Computed values

compound & space group & case & method & remark & result \\
\hline
gaseous Ru(CO)3(thf) & - & name: tricarbonyl(tetrahydrofuran)ruthenium & G0W0@ωB97X-D3(BJ)//ωB97X-D3(BJ) & not checked against measurements & ionisation energy of occupied level 7, counted from the highest, degenerate levels grouped 13.2 eV; ionisation energy of occupied level 8, counted from the highest, degenerate levels grouped 13.5 eV; ionisation energy of occupied level 9, counted from the highest, degenerate levels grouped 13.6 eV; ionisation energy of occupied level 10, counted from the highest, degenerate levels grouped 13.7 eV; ionisation energy of occupied level 11, counted from the highest, degenerate levels grouped 14.8 eV; ionisation energy of occupied level 12, counted from the highest, degenerate levels grouped 15.1 eV \\
gallium nitride & - & gallium-site lithium neighboring gallium-site silicon, charge 0, Cs symmetry, local vibrational mode: the 7th highest of 11, in a phonon gap & r2SCAN & its lab check passed, but had no case like this & harmonic wavenumber 405 cm-1; ω_harm (defect ²⁸Si → ³⁰Si) 399 cm-1; vibrational frequency in the harmonic approximation with lithium-6 rather than lithium-7 in the defect centre 406 cm-1; harmonic frequency ω with nitrogen-15 substituted for one nitrogen-14 atom at a distance of 1.79 Å from the defect's silicon 404 cm-1 \\
gas-phase silylation reaction CoCl2 + Si2H6 → Co(SiH3)Cl + SiH3Cl & - & - & ωB97X-D3(BJ) & - & reaction entropy ΔSr (298 K, 1 bar) 14.0 J/(mol K); reaction zero-point energy change ΔE_ZPE 0.2 kJ mol⁻¹ \\
Hf & P63/mmc & Si migration by the interstitial mechanism & optB86b-vdW on r²SCAN geometries & the same calculation in r2SCAN missed its lab check & E_saddle,max − E_sub 2.48 eV \\
C_Si with added H near the interface of SiO2 on the 4H polytype of SiC, (11-20) face & - & 0.9 Å into the 4H-SiC from interface 1 & r2SCAN & one site in one model; its depth differs with its charge; not checked against measurements & hydrogen binding energy (positive when bound, relative to the free atom) for a charge-conserving reaction at q = 0 2.29 eV \\
amorphous indium zinc oxide with an atomic In:Zn ratio of 2:1 & - & O atom (bonded to 2 In and 1 Zn at 1.86 to 2.10 Å), defect-free, melt-quenched sample 6 & r2SCAN & such values missed their lab check; a learned potential made the glass & electric quadrupole coupling constant C_Q of the O-17 nucleus 4.55 MHz; quadrupole asymmetry parameter η 0.65 \\
otherwise clean GaSb(110) & - & reaction CH3* + H* → CH4(g) (recombinative desorption) at two top atoms that face each other across a trough (Ga-CH3 and Sb-H), 1.58 nm² cell & RPBE//r²SCAN+rVV10 & r2SCAN+rVV10 missed its lab check on barriers & activation energy 1.11 eV; reverse barrier height with respect to the products in their adsorbed state 2.17 eV \\
hydroxylated (001)-oriented monoclinic HfO2 surface with 7.6 × 10¹⁴ bridging OH/cm² & - & band of the bend of OH bonded to two Hf (the highest in wavenumber of 3 such; 3 modes per cell) at the reacting site before the step O-H* + MoO2Cl2 → O-MoO2Cl* + HCl, lateral cell size 1.1 nm² & rev-vdW-DF2 & not checked against measurements & IR band intensity per simulation cell (electric field along the surface normal) 2.1 km/mol \\
amorphous SiO2 with a surface fluorine density of 4.1 nm⁻² & - & Cl atom (bonded to Zr; one of 4 alike) of intact adsorbed ZrCl4, at a coverage of 0.69/nm² & r²SCAN on r²SCAN+rVV10 geometries & one small patch, and a learned potential made the glass; the surface is metastable, as it has a lower form & atoms-in-molecules (AIM) charge on Cl in the ground state -0.57 e; QTAIM charge of Cl in the presence of the core hole, including the hole's charge 0.10 e; extra electrons in the adsorbate's Bader volumes with the core hole relative to the ground state (overestimate of charge transfer) 0.05; initial-state Cl 2p3/2 CLS range over like atoms (max − min) 0.13 eV \\
electron-impact cracking of ZrCl3(O2CH) gas to ZrCl3⁺ + O2CH + 2e⁻ & - & - & CCSD(T)//ωB97X-D3(BJ) & not checked against measurements & thermochemical threshold Eth(0 K) 13.33 eV \\
wurtzite AlN & P63mc & Hf on Al's site next to Zn on Al's site, in its lowest form at each charge & r2SCAN & not checked against measurements & algebraically smallest eigenvalue of Pij, the elastic dipole tensor, in the 0 charge state (positive if the crystal expands) 11.2 eV; median of the three elastic dipole tensor eigenvalues for the defect with charge 0 (positive when the crystal tends to expand) 16.5 eV; elastic dipole tensor, max. principal value (q = 0, > 0 for expansion) 17.2 eV \\
Ni_Al substitutional defect at the θ-CuAl2 (211) twin interface & - & solute coverage of 2.71 nm⁻² & PBEsol + Landauer transport & the same calculation in r2SCAN missed its lab check on pure metals' clean boundaries; may include another fault beside the boundary; may not be converged & change in specific resistance relative to the clean grain boundary 0.144 fΩ m²; ASR (area-specific resistance) 1.01 fΩ m²; 1 − T̄ (T̄ = mean electron transmission probability) 50.0 %; Landauer conductance per unit area 0.4940 ×10¹⁵ S/m² \\
6-cation-layer unsupported (101) slab of anatase TiO2 (space group I41/amd) & - & 2×1 lateral cell (39 Å²), no adsorbates, 1 substitutional Hf at Ti sites, dopants in cation layer 1 from the surface & r²SCAN on r²SCAN+rVV10 geometries & not checked against measurements & solution energy (taking up monoclinic HfO2 and giving off rutile TiO2) 0.455 eV per Hf; doping-induced change in the vacuum level difference (dopant-side surface minus opposite surface) 0.16 eV \\
magnesium oxide & - & oxygen-site fluorine neighboring oxygen-site nitrogen, charge 0, atom: F with 6 Mg at 2.14 to 2.28 Å, part of the defect & PBEsol ΔSCF on r²SCAN geometries & such values missed their lab check, which had only other elements & F 1s core-level binding energy shift relative to substitutional F on the O site in charge state +1 -0.54 eV \\
amorphous indium zinc oxide with an atomic In:Zn ratio of 1:3 & - & O atom (bonded to 1 In and 3 Zn; 2.56 Å from the defect) at an O vacancy holding one H (charge -1; as H on metal; the missing O was bonded to 1 In and 3 Zn; nearest metals Zn at 1.5 Å, Zn at 1.9 Å, In at 2.2 Å, Zn at 2.7 Å and Zn at 2.9 Å) & HSE06 on r²SCAN geometries & such values missed their lab check; a learned potential made the glass; it may ionize in a larger cell; metals trap two of the electrons, and in HSE06 such forms are almost never as stable as charge +1 & electric quadrupole coupling constant C_Q of the O-17 nucleus 2.11 MHz \\
bare Ir(111) & - & ordered monolayer of the phosphonic acid C12H24F3O3P (R-PO(OH)2 → RPO3H* + ½ H2, R = 12,12,12-trifluorododecyl), 4.49 molecules per nm², 2 per cell & optB88-vdW on rev-vdW-DF2 geometries & this kind of calculation missed its lab check; such changes were mostly too negative; noisy by about 0.05 eV & coating-induced work function change -0.30 eV \\
binding of C4H4O6²⁻ to [Ti(H2O)6]³⁺ in water to give [Ti(C4H4O6)(H2O)4]⁺ and 2 H2O & - & ligand, in any protonation state: L-tartrate & LC-ωPBE-D3(BJ)/SMD//B3LYP-D4 with no outer waters & the same calculation in ωB97M-V/SMD missed its lab check; the method's mean absolute error on like measurements is 10.4 log units & log10 of the stability constant at 25 °C 20.7 \\
tantalum disilicide & P6_222 & silicon-site chromium, chemical-potential range limited by precipitation of the pure elements or by vacancies forming spontaneously, without other compounds as competing phases & r2SCAN & not checked against measurements & defect formation energy of dissolved Cr, Ta-rich chemical potentials, bulk Cr reference 0.87 eV; defect formation energy of dissolved Cr, Si-rich chemical potentials, bulk Cr reference 1.56 eV \\
initially bare Nb(110), after adsorbing 3.3 O per nm² & - & removal of one surface atom as Nb(g), 0.92 nm² cell & r²SCAN+rVV10 & not checked against measurements; an upper bound & lowest-energy removal cost among the sites examined, any ligands taken off the surface 8.15 eV \\
SiGe cluster model Ge(SiH3)(OH)2-H undergoing Ge-H oxidation by H2O2 in water & - & 3 extra explicit H2O, [etchant] = 1 M, one-step oxidation, not the lowest path found & LC-ωPBE-D3(BJ)/SMD//B3LYP-D4 & this method missed its lab check; ωB97M-V's barriers for Ge and SiGe are far above those from measured etch rates & effective activation Gibbs energy at 25 °C (maximum rise above the lowest preceding minimum, reactants included) 188.4 kJ mol⁻¹ \\
InGaZnO4 (amorphous, low density, 5.24 g/cm³) & - & Zn atom (neighbours O at 1.97, 1.99 and 1.99 Å; nearest metal Ga at 2.89 Å; 1.75 Å from the defect) at an O vacancy with one H 2.5 Å away (charge 0; as H on metal; the missing O was bonded to 1 Ga and 2 Zn; the metals nearest to the vacant site are Ga at 1.7 Å, Zn at 1.8 Å, Zn at 2.2 Å, Ga at 3.5 Å and Zn at 3.6 Å) & LAK on r²SCAN geometries & not checked against measurements; a learned potential made the glass; the isotropic part lacks core polarization; this form is never the stable one in HSE06 & isotropic ⁶⁷Zn hyperfine coupling constant 277 MHz; smallest-magnitude ⁶⁷Zn A-tensor principal component 266 MHz; principal value of A(⁶⁷Zn) with the second-largest magnitude 267 MHz; ⁶⁷Zn hyperfine tensor eigenvalue of greatest magnitude 297 MHz \\
gaseous ZrCl4(NMe3) & - & name: tetrachloro(trimethylamine)zirconium & binary-encounter-Bethe (BEB) theory on Hartree-Fock orbitals with an ωB97M-V threshold & not checked against measurements & total ionization cross section at an incident electron energy of 12 eV 0.178 Å²; total ionization cross section at an incident electron energy of 15 eV 2.33 Å² \\
molybdenum disilicide & I4/mmm & silicon-site chromium, chemical-potential range limited by precipitation of the pure elements or by vacancies forming spontaneously, without other compounds as competing phases & optB86b-vdW on r²SCAN geometries & not checked against measurements; may not be converged with the cell's size & defect formation energy of dissolved Cr, Mo-rich chemical potentials, bulk Cr reference 1.74 eV; defect formation energy of dissolved Cr, Si-rich chemical potentials, bulk Cr reference 2.43 eV \\
[HgBr(H2O)4]⁺(aq) & - & distorted SPY-5, singlet & B3LYP-D4/C-PCM with no outer waters & - & harmonic wavenumber of the highest-frequency mode 3832 cm-1 \\
clean Mo(110) & - & C atom (bonded to H and 2 C, and to 3 Mo of the surface) of intact adsorbed RuCp2, at a coverage of 0.89/nm² & PBEsol ΔSCF on r²SCAN+rVV10 geometries & not checked against measurements; partly dissociated, with a bond stretched by over 18% & C 1s core-level shift relative to C bonded to H, 2 C and Ru in gas-phase RuCp2 (adsorbate-free surface's work function added) -0.92 eV \\
amorphous In-Ga-Zn oxide (In:Ga:Zn = 3:1:1) & - & O atom (bonded to 3 In and 1 Zn; 2.82 Å from the defect) at an O vacancy (charge 0; the missing O was bonded to 2 In and 2 Zn; nearest metals In at 1.6 Å, In at 1.8 Å, Zn at 2.3 Å, Zn at 2.5 Å and Zn at 3.2 Å) & LAK on r²SCAN geometries & such values missed their lab check; a learned potential made the glass; includes a lasting rearrangement of the glass & electric quadrupole coupling constant C_Q of the O-17 nucleus -2.91 MHz \\
Ta & Im-3m & free-standing 2.96 nm thick (111) film, 31 atomic layers, 300 K, current along [10-1] & r2SCAN & not checked against measurements; magnetic here, unlike the bulk, perhaps spuriously; functionals differ widely on its moments & conductance per unit width in the ballistic limit (Fermi energy shifted by -0.2 eV) 33.7 G₀/nm; conductance per unit width in the ballistic limit (Fermi energy shifted by -0.1 eV) 30.4 G₀/nm; conductance per unit width in the ballistic limit (Fermi energy shifted by +0.1 eV) 28.3 G₀/nm; conductance per unit width in the ballistic limit (Fermi energy shifted by +0.2 eV) 25.3 G₀/nm \\
hydroxyl-terminated α-Al2O3(0001) at a bridging OH coverage of 15.3 nm⁻² & - & Si atom (in a molecule with no bond to the surface; bonded to N and 3 C) of intact adsorbed SiMe3(NMe2), at a coverage of 0.73/nm² & r²SCAN on r²SCAN+rVV10 geometries & - & atoms-in-molecules (AIM) charge on Si in the ground state 2.86 e; QTAIM charge of Si in the presence of the core hole, including the hole's charge 2.09 e; extra electrons in the adsorbate's Bader volumes with the core hole relative to the ground state (overestimate of charge transfer) 0.06 \\
amorphous mixed oxide of indium, gallium and zinc in the atomic proportions 1:1:2 & - & O atom (bonded to 2 Ga and 1 Zn; 3.58 Å from the defect) at interstitial H (charge -1; as H on metal; nearest metals Ga at 1.7 Å, In at 1.9 Å, Zn at 2.8 Å, Zn at 2.9 Å and Zn at 3.2 Å) & LAK on r²SCAN geometries & such values missed their lab check; a learned potential made the glass; usually not the lowest form at this charge & electric quadrupole coupling constant C_Q of the O-17 nucleus 5.24 MHz \\
Si0.5Ge0.5(100)-(2×1), with one H on each dimer atom & - & C atom (in C4H12NSi; bonded to 3 H and C; one of 2 alike) of the adsorbed product of the step Si-H* + SiH2(NEt2)2 → Si-SiH2(NEt2)* + HNEt2, coverage 0.82 per nm² & HSE06 ΔSCF on r²SCAN+rVV10 geometries & its lab check passed, but had no case like this; one random arrangement of the alloy; the product may have lower forms & C 1s core ionization energy (relative to the vacuum level of the surface with no adsorbate, calibrated using one experimental peak) 289.41 eV \\
bare GaAs(110) surface & - & O atom (bonded to O, and to As of the surface) of intact adsorbed O2, at a coverage of 0.74/nm² & PBEsol ΔSCF on r²SCAN+rVV10 geometries & its lab check passed, but had no case like this; a bond of the surface opens; less sure, as electrons probably drifted into a level that the hole pulls down & O 1s core ionization energy (relative to the vacuum level of the surface with no adsorbate, calibrated using one experimental peak) 536.70 eV \\
aqueous conversion of [Rh(C2H7NO)(H2O)4]³⁺ (octahedral, singlet, ligand bound by 1 alcohol OH and 1 amine N, protonated at coordinated alcohol O) to [Rh(C2H7NO)(H2O)5]³⁺ (octahedral, singlet, ligand bound by 1 amine N, protonated at alcohol O) & - & balanced by liquid water; ligand, in any protonation state: ethanolamine & r²SCAN-D4/SMD//B3LYP-D4 with no outer waters & not checked against measurements; a structure keeps a stray imaginary mode & standard-state Gibbs free energy change (25 °C) 10.5 kJ mol⁻¹ \\